DFT results

Formula, Space group, Method, G-modulus [GPa], E-modulus [GPa], Poisson's ratio, Density ρ [g/cm3], B [GPa], A^U
Hf3TiAl8, R3m, r2SCAN, 106, 249, 0.17, 6.58, 126, 0.02